Formula	Functional	Remark	Result
Bi$_{4}$Se$_{3}$(0001)/ThTe(110)	r2SCAN+rVV10	-	work of separation 1.49 J/m²; shortest distance across 2.84 Å; contact potential 2.70 eV
PtSe$_{2}$(0001)/LaCuO$_{2}$(01$\bar{1}$2)	r2SCAN+rVV10 with HSE06 band edges	this method failed a lab check: a barrier's change between two metals on one substrate	electron barrier 2.67 eV; hole barrier 1.14 eV
Al(001)/fluorite-type CaF$_{2}$(111) interface	r2SCAN+rVV10	-	spacing 2.10 Å
LuVO$_{4}$(100)/YVO$_{4}$(100)	r2SCAN+rVV10 with HSE06 band edges	-	valence offset (film less substrate) 0.112 eV; conduction offset (film less substrate) 0.0793 eV
BiAlO$_{3}$(11$\bar{2}$0)/Na$_{3}$OCl(110), lattice match 2	r2SCAN+rVV10	-	work of separation 1.29 J/m²; shortest distance across 2.07 Å; interface dipole 2.02 eV
β-W(100)/triclinic HfZrO$_{4}$(001) [baddeleyite (001)]	r2SCAN+rVV10 with HSE06 band edges	this method failed a lab check: a barrier's change between two metals on one substrate	electron barrier 1.49 eV; hole barrier 3.88 eV
SnTe(100)/GeS(100)	r2SCAN+rVV10 with HSE06 band edges	-	valence offset (film less substrate) 1.10 eV; conduction offset (film less substrate) -0.334 eV
NdOCl(001)/InSe(0001) (P$\bar{6}$m2)	r2SCAN+rVV10 with HSE06 band edges	4f levels left out	valence offset (film less substrate) -2.36 eV; conduction offset (film less substrate) 2.48 eV